First-principles data

When rutile-structured TiO2 with 2 scandium substituted for titanium and 1 missing oxygen atom per 8 formula units (energetically most favorable arrangement found, (110) epilayer strained to match MoO2, Cm space group, axes of the rutile parent cell with a ≤ b, single-domain fixed-cell response at 0 K) is calculated with LDA (remark: the same calculation in r2SCAN+rVV10 missed its lab check; for one orientation of the dopants; undoped rutile TiO2 comes out much too soft), the mean static relative permittivity is 28.9, the total (electronic + ionic) out-of-plane dielectric constant is 10.7, the ε_a(0) is 31.4, the static relative permittivity along the b axis is 30.7 and the c-axis static κ is 24.6.
We ran r2SCAN on the polar Pca2₁ phase of Hf0.5Zr0.5O2 with 6.25 cat.% Al and compensating vacancies on 1.56% of O sites ((001) growth plane, -2% biaxial strain, disorder represented by a single quasi-random Hf15Zr15Al2O63 supercell) (remark: not checked against measurements) and found that its mean static k value at fixed strain is 24.3, its static dielectric constant normal to the film at fixed strain is 29.5, its direction-averaged optical permittivity is 4.79, its κ along the long axis a (static, fixed strain) is 20.0, its ε_b at fixed strain (static) is 23.4 and its ε_33^S (static, polar axis c) is 29.5.
When monoclinic (P21/c) Hf0.5Zr0.5O2 with Y on 12.5% of the cation sites and W on 6.25% of the cation sites (stress-free, one quasi-random Hf13Zr13Y4W2O64 cell) is calculated with LDA, the mean static k value at fixed strain is 19.4, the smallest principal component of the clamped static dielectric tensor is 15.6, the middle principal static relative permittivity at fixed strain is 20.3 and the highest principal static k value at fixed strain is 22.3.
When monoclinic (P21/c) HfO2 with Si on 12.5% of the cation sites, with the dopants clustered on neighbouring sites (stress-free, Hf28Si4O64 cell) is calculated with LDA (remark: the monoclinic phase is strongly distorted), the mean static k value at fixed strain is 19.0, the smallest principal component of the clamped static dielectric tensor is 15.4, the middle principal static relative permittivity at fixed strain is 17.9 and the highest principal static k value at fixed strain is 23.5.
We ran PBEsol on the polar Pca2₁ phase of Hf0.5Zr0.5O2 with 6.25 cat.% Y and compensating vacancies on 1.56% of O sites ((001) growth plane, -3% biaxial strain, disorder represented by a single quasi-random Hf15Zr15Y2O63 supercell) (remark: not checked against measurements) and found that its mean static k value at fixed strain is 22.5, its static dielectric constant normal to the film at fixed strain is 25.3, its direction-averaged optical permittivity is 5.27, its κ along the long axis a (static, fixed strain) is 19.1, its ε_b at fixed strain (static) is 22.9 and its ε_33^S (static, polar axis c) is 25.3.
When Al/V co-doped tetragonal HfO2 (P42/nmc) with 6.25% Al and 6.25% V on the cation sites (fully relaxed, single Hf28Al2V2O64 SQS) is calculated with LDA (remark: the same calculation in r2SCAN+rVV10 missed its lab check; the tetragonal cell is distorted, and is tetragonal only on average), the mean static k value at fixed strain is 31.7, the smallest principal component of the clamped static dielectric tensor is 19.4, the middle principal static relative permittivity at fixed strain is 36.3 and the highest principal static k value at fixed strain is 39.3.
When Sr-site-substituted SrTiO3 in the perovskite structure (4 Ba per 8 f.u.) (one quasi-random cell, (001) film at +1% biaxial strain, space group Ama2, pseudocubic axes a ≤ b, single domain at 0 K and fixed strain) is calculated with PBEsol (remark: the same calculation in r2SCAN+rVV10 missed its lab check; for one orientation of the dopants; the cell is polar, so this may be a frozen ferroelectric's response; omits the quantum motion that keeps real SrTiO3 non-polar), the mean static relative permittivity is 144, the total (electronic + ionic) out-of-plane dielectric constant is 317, the ε_a(0) is 58.0, the static relative permittivity along the b axis is 58.0 and the c-axis static κ is 317.
When polar orthorhombic (Pca21) Hf0.5Zr0.5O2 with Sc on 3.12% of the cation sites and P on 3.12% of the cation sites (stress-free, one quasi-random Hf15Zr15ScPO64 cell) is calculated with r2SCAN, the mean static k value at fixed strain is 24.0, the κ along the long axis a (static, fixed strain) is 20.5, the ε_b at fixed strain (static) is 25.2 and the ε_33^S (static, polar axis c) is 26.4.
We ran LDA on La-substituted anatase TiO2 with 2 La on the Ti sublattice and 1 vacancy on the O sublattice per 24 f.u. (lowest arrangement found, stress-free, space group Pmm2, the ideal anatase cell's axes a ≤ b, single domain at 0 K and fixed strain) (remark: the same calculation in r2SCAN+rVV10 missed its lab check; the anatase cell is partly reconstructed; the cell is polar, so this may be a frozen ferroelectric's response) and found that its mean static relative permittivity is 43.9, its ε_a(0) is 54.0, its static relative permittivity along the b axis is 51.9 and its c-axis static κ is 25.8.
When Mg/F co-substituted rutile TiO2 (1 Ti-site Mg and 2 O-site F per 8 f.u.) (lowest arrangement found, stress-free, space group C2/m, the ideal rutile cell's axes a ≤ b, single domain at 0 K and fixed strain) is calculated with r²SCAN+rVV10 with PBEsol's Born charges and ε∞ (remark: this method missed its lab check; functionals disagree over twofold along one direction; undoped rutile TiO2 comes out much too soft), the mean static relative permittivity is 112, the ε_a(0) is 122, the static relative permittivity along the b axis is 122 and the c-axis static κ is 92.8.
We ran r²SCAN+rVV10 on Nb,N-codoped monoclinic HfO2 (P21/c) with Nb on 6.25% of cation sites and N on 3.12% of anion sites (fully relaxed, single Hf30Nb2O62N2 SQS) and found that its mean static k value at fixed strain is 18.3, its smallest principal component of the clamped static dielectric tensor is 14.6, its middle principal static relative permittivity at fixed strain is 19.5 and its highest principal static k value at fixed strain is 20.8.
When the tetragonal P42/nmc phase of ZrO2 with Y (3.12% of cation sites) and Sc (3.12% of cation sites), charge-balanced by vacancies on 1.56% of the O sublattice (fully relaxed, single Zr30YScO63 SQS) is calculated with PBEsol (remark: the same calculation in r2SCAN+rVV10 missed its lab check), the mean static k value at fixed strain is 47.3, the smallest principal component of the clamped static dielectric tensor is 21.2, the middle principal static relative permittivity at fixed strain is 56.5 and the highest principal static k value at fixed strain is 64.1.
We ran r²SCAN+rVV10 with PBEsol's Born charges and ε∞ on rutile-structured TiO2 with Ti-site co-substitution of 4 Al and 4 Ta per 8-f.u. supercell (lowest arrangement found, stress-free, space group P-421m, the ideal rutile cell's axes a ≤ b, single domain at 0 K and fixed strain) (remark: this method missed its lab check; undoped rutile TiO2 comes out much too soft) and found that its mean static relative permittivity is 25.9, its ε_a(0) is 29.9, its static relative permittivity along the b axis is 29.9 and its c-axis static κ is 17.9.
We ran r²SCAN+rVV10 with PBEsol's Born charges and ε∞ on Sr-site-substituted SrTiO3 in the perovskite structure (3 Ba per 4 f.u.) (lowest arrangement found, (110) film at 0% biaxial strain, space group Pm, pseudocubic axes a ≤ b, single domain at 0 K and fixed strain) (remark: this method missed its lab check; for one orientation of the dopants; the cell is polar, so this may be a frozen ferroelectric's response; omits the quantum motion that keeps real SrTiO3 non-polar) and found that its mean static relative permittivity is 67.0, its total (electronic + ionic) out-of-plane dielectric constant is 51.8, its ε_a(0) is 66.7, its static relative permittivity along the b axis is 66.7 and its c-axis static κ is 67.6.
When RP Ca3Hf2O7 ((001) film at 0% biaxial strain, space group Cmc21, the ideal Ruddlesden-Popper cell's axes a ≤ b, single domain at 0 K and fixed strain) is calculated with r²SCAN+rVV10 with PBEsol's Born charges and ε∞ (remark: not checked against measurements), the mean static relative permittivity is 20.9, the total (electronic + ionic) out-of-plane dielectric constant is 18.7, the ε_a(0) is 22.0, the static relative permittivity along the b axis is 22.0 and the c-axis static κ is 18.7.
We ran HSE06 on t-phase ZrO2 (space group P42/nmc) with 6.25 cation% Si (fully relaxed, single Zr30Si2O64 SQS) (remark: the same calculation in r2SCAN+rVV10 missed its lab check; the tetragonal cell is distorted, and is tetragonal only on average) and found that its mean static k value at fixed strain is 49.6, its smallest principal component of the clamped static dielectric tensor is 20.2, its middle principal static relative permittivity at fixed strain is 47.1 and its highest principal static k value at fixed strain is 81.4.
When sub-stoichiometric tetragonal Hf0.5Zr0.5O2 (P42/nmc) with 1.56% uncompensated vacancies on O sites (polar-phase (001) in-plane lattice, ε_∥ = 0%, this phase in its lowest-energy epitaxial orientation, single quasirandom Hf16Zr16O63 supercell) is calculated with LDA (remark: the same calculation in r2SCAN+rVV10 missed its lab check), the mean static k value at fixed strain is 56.1, the static relative permittivity perpendicular to the film plane, strain held fixed, 4-fold axis lying in the plane is 74.8, the smallest principal component of the clamped static dielectric tensor is 18.8, the middle principal static relative permittivity at fixed strain is 70.1 and the highest principal static k value at fixed strain is 79.3.
We ran r²SCAN+rVV10 on monoclinic P21/c HfO2 with 6.25% cation-site Sc doping and 1.56% of O sites vacant for charge compensation (polar-phase (001) in-plane lattice, ε_∥ = +1%, this phase in its lowest-energy epitaxial orientation, single quasirandom Hf30Sc2O63 supercell) (remark: not checked against measurements) and found that its mean static k value at fixed strain is 17.6, its static ε^S_33 in the film frame, long axis along the normal and twofold axis in the plane is 14.9, its direction-averaged optical permittivity is 4.57, its smallest principal component of the clamped static dielectric tensor is 14.6, its middle principal static relative permittivity at fixed strain is 19.0 and its highest principal static k value at fixed strain is 19.3.
We ran HSE06 on 6.25 cat.% Ce-doped tetragonal HfO2 (P42/nmc), dopants filling adjacent cation planes in turn normal to the polar-phase b axis (Hf30Ce2O64 supercell, zero stress) (remark: the same calculation in r2SCAN+rVV10 missed its lab check; functionals disagree widely) and found that its mean static k value at fixed strain is 82.6, its smallest principal component of the clamped static dielectric tensor is 18.6, its middle principal static relative permittivity at fixed strain is 111.9 and its highest principal static k value at fixed strain is 117.3.
When the polar Pca2₁ phase of HfO2 with 6.25 cat.% Sr and compensating vacancies on 3.12% of O sites ((111) growth plane, +2% biaxial strain, disorder represented by a single quasi-random Hf30Sr2O62 supercell) is calculated with LDA (remark: not checked against measurements; the polar phase is strongly distorted), the mean static k value at fixed strain is 26.2, the static dielectric constant normal to the film at fixed strain is 25.1, the direction-averaged optical permittivity is 5.02, the κ along the long axis a (static, fixed strain) is 21.4, the ε_b at fixed strain (static) is 26.1 and the ε_33^S (static, polar axis c) is 31.1.
We ran r2SCAN on the polar Pca2₁ phase of ZrO2 with 6.25 cat.% Sc and compensating vacancies on 1.56% of O sites (fully relaxed, single Zr30Sc2O63 SQS) and found that its mean static k value at fixed strain is 25.6, its κ along the long axis a (static, fixed strain) is 21.6, its ε_b at fixed strain (static) is 27.1 and its ε_33^S (static, polar axis c) is 28.2.
We ran r2SCAN on defective monoclinic Hf0.75Zr0.25O2 (P21/c) containing non-charge-compensated O vacancies, 1.56% of O sites (fully relaxed, single Hf24Zr8O63 SQS) (remark: not checked against measurements) and found that its mean static k value at fixed strain is 18.2, its direction-averaged optical permittivity is 4.78, its smallest principal component of the clamped static dielectric tensor is 14.9, its middle principal static relative permittivity at fixed strain is 18.8 and its highest principal static k value at fixed strain is 20.8.
When the polar Pca2₁ phase of Hf0.5Zr0.5O2 with 3.12 cat.% Sr and compensating vacancies on 1.56% of O sites ((001) growth plane, 0% biaxial strain, disorder represented by a single quasi-random Zr16Hf15SrO63 supercell) is calculated with PBEsol (remark: not checked against measurements), the mean static k value at fixed strain is 24.4, the static dielectric constant normal to the film at fixed strain is 25.6, the direction-averaged optical permittivity is 5.27, the κ along the long axis a (static, fixed strain) is 21.5, the ε_b at fixed strain (static) is 26.2 and the ε_33^S (static, polar axis c) is 25.6.
When the monoclinic polymorph of Hf0.5Zr0.5O2 (space group P21/c) (polar-phase (111) in-plane lattice, ε_∥ = 0%, this phase in its lowest-energy epitaxial orientation, single quasirandom Hf16Zr16O64 supercell) is calculated with PBEsol (remark: not checked against measurements; the monoclinic phase is strongly distorted), the mean static k value at fixed strain is 25.2, the out-of-plane static dielectric constant at constant strain, long axis about 55° and twofold axis about 55° off the film normal, the normal lying in its acute angle is 22.1, the direction-averaged optical permittivity is 5.11, the smallest principal component of the clamped static dielectric tensor is 16.8, the middle principal static relative permittivity at fixed strain is 24.0 and the highest principal static k value at fixed strain is 34.9.
When rutile TiO2 ((110) film at -1% biaxial strain, space group Cmmm, the ideal rutile cell's axes a ≤ b, single domain at 0 K and fixed strain) is calculated with LDA (remark: the same calculation in r2SCAN+rVV10 missed its lab check; its symmetry isn't settled; undoped rutile TiO2 comes out much too soft), the mean static relative permittivity is 205, the total (electronic + ionic) out-of-plane dielectric constant is 305, the ε_a(0) is 198, the static relative permittivity along the b axis is 198 and the c-axis static κ is 220.
We ran r2SCAN on monoclinic (P21/c) ZrO2 with Ba on 6.25% of the cation sites and W on 6.25% of the cation sites (stress-free, one quasi-random Zr28Ba2W2O64 cell) and found that its mean static k value at fixed strain is 24.5, its smallest principal component of the clamped static dielectric tensor is 19.8, its middle principal static relative permittivity at fixed strain is 25.3 and its highest principal static k value at fixed strain is 28.5.
When tetragonal (P42/nmc) ZrO2 with La on 12.5% of the cation sites and compensating vacancies on 3.12% of the O sites (clamped to the polar phase's (111) plane at +2% biaxial strain, in its own lowest orientation, one quasi-random Zr28La4O62 cell) is calculated with LDA (remark: the same calculation in r2SCAN+rVV10 missed its lab check; the tetragonal cell is distorted, and is tetragonal only on average), the mean static k value at fixed strain is 45.7, the static ε_zz at fixed strain, z along the film normal and the fourfold axis at about 55° to z is 27.8, the smallest principal component of the clamped static dielectric tensor is 26.2, the middle principal static relative permittivity at fixed strain is 34.9 and the highest principal static k value at fixed strain is 76.1.
We ran LDA on rutile-structured TiO2 with 2 gallium substituted for titanium and 1 missing oxygen atom per 8 formula units (single-domain (101) thin film coherent with SnO2, at 0 K and constant strain, energetically preferred among sampled configurations, P1 structure, axes of the rutile parent cell) (remark: the same calculation in r2SCAN+rVV10 missed its lab check; for one orientation of the dopants; the cell is polar, so this may be a frozen ferroelectric's response; undoped rutile TiO2 comes out much too soft) and found that its mean static relative permittivity is 72.2, its total (electronic + ionic) out-of-plane dielectric constant is 58.1, its ε_a(0) is 70.1, its static relative permittivity along the b axis is 77.3 and its c-axis static κ is 69.1.
We ran PBEsol on monoclinic (P21/c) Hf0.5Zr0.5O2 with Y on 3.12% and Gd on 3.12% of cation sites and compensating vacancies on 1.56% of O sites (fully relaxed, single Hf15Zr15YGdO63 SQS) and found that its mean static k value at fixed strain is 19.1, its smallest principal component of the clamped static dielectric tensor is 16.2, its middle principal static relative permittivity at fixed strain is 19.7 and its highest principal static k value at fixed strain is 21.4.
We ran LDA on In-doped anatase TiO2 with 4 In substituting for Ti and 2 oxygen vacancies per 8 formula units (stress-free C2/m cell, most stable atomic arrangement found, axes from the ideal anatase lattice (a ≤ b), evaluated for a single domain at 0 K with strain clamped) (remark: the same calculation in r2SCAN+rVV10 missed its lab check; the anatase cell is partly reconstructed) and found that its mean static relative permittivity is 13.5, its ε_a(0) is 11.2, its static relative permittivity along the b axis is 13.9 and its c-axis static κ is 15.3.
When monoclinic P21/c HfO2 with 6.25% cation-site Pr doping and 1.56% of O sites vacant for charge compensation (fully relaxed, single Hf30Pr2O63 SQS) is calculated with r²SCAN+rVV10, the mean static k value at fixed strain is 17.8, the smallest principal component of the clamped static dielectric tensor is 14.9, the middle principal static relative permittivity at fixed strain is 18.6 and the highest principal static k value at fixed strain is 20.0.
We ran r²SCAN+rVV10 with PBEsol's Born charges and ε∞ on La-substituted anatase TiO2 with 2 La on the Ti sublattice and 1 vacancy on the O sublattice per 8 f.u. (space group P1, lowest-energy configuration sampled, fully relaxed at zero pressure, a ≤ b in the parent anatase frame, single domain, strain held fixed, 0 K) (remark: this method missed its lab check; the anatase cell is probably only metastable; the anatase cell is partly reconstructed) and found that its mean static relative permittivity is 19.0, its ε_a(0) is 26.0, its static relative permittivity along the b axis is 15.9 and its c-axis static κ is 15.2.